Computed values

| formula | space group | system | theory | remark | surface energy per unit area [J m-2] |
|---|---|---|---|---|---|
| orthorhombic FeCoB (iron cobalt boride) | #69 | (100) face | DFT (r2SCAN) | - | 2.82 |
| orthorhombic Cs3ReO5 (cesium rhenium oxide) | #19 | (110) face | DFT (r2SCAN) | - | 0.19 |
| (100)-oriented monoclinic Sb3AsO6 surface | #7 | - | r²SCAN+rVV10 | - | 0.59 |
| tetragonal KYTe4 (potassium yttrium telluride) | #125 | (001) face | r²SCAN+rVV10 | may be polar | 0.64 |